When molybdenum substituting for silicon at the (211) twin boundary in C11b MoSi2 (substituting on the most compressed Si site, one antisite atom per 0.85 nm²) is calculated with DFT-r2SCAN (remark: not checked against measurements), the segregation energy from a substitutional site in bulk MoSi2 (negative if bound) is -1.82 eV.